DFT results

Task: estimate the TASK result for an oxygen vacancy (V_O) in the vicinity of the β-Ga2O3(-201)/amorphous SiO2 interface (6.1 Å into β-Ga2O3 from interface 1, site bonded to 4 Ga) (remark: one site in one model; a metastable level in HSE06; the same calculation in HSE06 missed its lab check).
Answer: (+1/0) trap energy level above the β-Ga2O3 valence band (ET − EV) 2.07 eV

Task: estimate the HSE06 hybrid DFT result for an O vacancy with 2 N in place of 2 O beside it near the interface of amorphous Al2O3 on β-Ga2O3(-201) (1.1 Å into the a-Al2O3 from interface 1) (remark: one site in one model; a metastable level; the glass itself may hold the carrier; involves a charge at which two N have bonded as N2 or its anion; the defect moves or rebonds away from this site; includes a wider rearrangement of the stack; this method missed its lab check).
Answer: (+4/+3) trap energy level above the β-Ga2O3 valence band (ET − EV) 0.89 eV